formula, theory, remark, reaction energy (each species adsorbed separately) [eV]
CH3NH* dissociation into CH3* and NH* on Ru(10-15), optB88-vdW//rev-vdW-DF2, not checked against measurements, -0.35
the reaction MoH2Cp2* + H* → MoHCp2* + H2* on Mo(111), rev-vdW-DF2, this method puts whole depositions too far uphill, -0.59